orthorhombic potassium yttrium pyrophosphate (KYP2O7) (Cmcm), holes by r2SCAN+SOC -> Seebeck coefficient at 900 K and a carrier concentration of 1e+18 cm⁻³ 832 μV/K, Seebeck coefficient at 900 K and a carrier concentration of 1e+19 cm⁻³ 634 μV/K, Seebeck coefficient at 900 K and a carrier concentration of 1e+20 cm⁻³ 436 μV/K, Seebeck coefficient at 900 K and a carrier concentration of 1e+21 cm⁻³ 239 μV/K
tetragonal Bi2NiRuZr2 (I-42d), electron carriers by HSE06+SOC -> Seebeck coefficient at 900 K and a carrier concentration of 1e+18 cm⁻³ -149 μV/K, Seebeck coefficient at 900 K and a carrier concentration of 1e+19 cm⁻³ -402 μV/K, Seebeck coefficient at 900 K and a carrier concentration of 1e+20 cm⁻³ -250 μV/K, Seebeck coefficient at 900 K and a carrier concentration of 1e+21 cm⁻³ -94 μV/K
orthorhombic AsBaInO (Pmc21), holes by r2SCAN+SOC (remark: The undoped crystal's own electrons and holes change the coefficient by 10 μV/K or more up to 10¹⁸ per cm³ at 600 K and up to 10¹⁹ at 900 K, and the second set's often at heavier doping and lower temperature too. Those values hang on the gap, and on giving electrons and holes the same relaxation time. r2SCAN usually makes a gap too narrow. HSE06 gives these bands a gap of 1.08 eV) -> Seebeck coefficient at 900 K and a carrier concentration of 1e+18 cm⁻³ 68 μV/K, Seebeck coefficient at 900 K and a carrier concentration of 1e+19 cm⁻³ 427 μV/K, Seebeck coefficient at 900 K and a carrier concentration of 1e+20 cm⁻³ 258 μV/K, Seebeck coefficient at 900 K and a carrier concentration of 1e+21 cm⁻³ 89 μV/K
barytocalcite barium calcium carbonate, holes by r2SCAN+SOC -> Seebeck coefficient at 900 K and a carrier concentration of 1e+18 cm⁻³ 774 μV/K, Seebeck coefficient at 900 K and a carrier concentration of 1e+19 cm⁻³ 576 μV/K, Seebeck coefficient at 900 K and a carrier concentration of 1e+20 cm⁻³ 378 μV/K, Seebeck coefficient at 900 K and a carrier concentration of 1e+21 cm⁻³ 187 μV/K
orthorhombic AlCuMg14O16 (Pmmm), electron carriers by HSE06+SOC -> Seebeck coefficient at 900 K and a carrier concentration of 1e+18 cm⁻³ -506 μV/K, Seebeck coefficient at 900 K and a carrier concentration of 1e+19 cm⁻³ -311 μV/K, Seebeck coefficient at 900 K and a carrier concentration of 1e+20 cm⁻³ -135 μV/K
monoclinic cadmium tetraphosphide (CdP4) (P21/c), holes by HSE06+SOC -> Seebeck coefficient at 900 K and a carrier concentration of 1e+18 cm⁻³ 585 μV/K, Seebeck coefficient at 900 K and a carrier concentration of 1e+19 cm⁻³ 401 μV/K, Seebeck coefficient at 900 K and a carrier concentration of 1e+20 cm⁻³ 233 μV/K, Seebeck coefficient at 900 K and a carrier concentration of 1e+21 cm⁻³ 93 μV/K
LaPdBi (F-43m), holes by r2SCAN+SOC (remark: The undoped crystal's own electrons and holes change the coefficient by 10 μV/K or more up to 10¹⁸ per cm³ at 300 K, up to 10¹⁹ at 600 K and up to 10²⁰ at 900 K, and the second set's often at heavier doping and lower temperature too. Those values, of which some even have their sign reversed, hang on the gap, and on giving electrons and holes the same relaxation time. HSE06 gives these bands a gap of 0.24 eV) -> Seebeck coefficient at 900 K and a carrier concentration of 1e+18 cm⁻³ -7 μV/K, Seebeck coefficient at 900 K and a carrier concentration of 1e+19 cm⁻³ 17 μV/K, Seebeck coefficient at 900 K and a carrier concentration of 1e+20 cm⁻³ 117 μV/K
monoclinic Cl8Hg2PdTl2 (C2/m), electron carriers by r2SCAN+SOC -> Seebeck coefficient at 900 K and a carrier concentration of 1e+18 cm⁻³ -744 μV/K, Seebeck coefficient at 900 K and a carrier concentration of 1e+19 cm⁻³ -545 μV/K, Seebeck coefficient at 900 K and a carrier concentration of 1e+20 cm⁻³ -346 μV/K, Seebeck coefficient at 900 K and a carrier concentration of 1e+21 cm⁻³ -136 μV/K